[HSE06 + spin-orbit coupling] GaAsP (P content 68.75%)/GaP, pseudomorphic on GaP(001): ΔEc (second layer relative to the first layer) = 0.008 eV, ΔEv (first layer relative to the second layer) = 0.271 eV, calculated bandgap of the first layer = 1.939 eV, calculated bandgap of the second layer = 2.218 eV
[r2SCAN+rVV10] BP(110) covered by Ni₃N(0001) (remark: this method failed a lab check: work of separation): interface separation energy = 3.40 J/m²
[r2SCAN+rVV10] ZnGa₂Te₄(100) covered by SrHg(100) (remark: this method failed a lab check: work of separation): interface separation energy = 1.14 J/m²
[r2SCAN+rVV10 with HSE06 band edges] CuAu(101)/HfO₂(111) (baddeleyite structure) stack: Schottky barrier height for electrons = 2.07 eV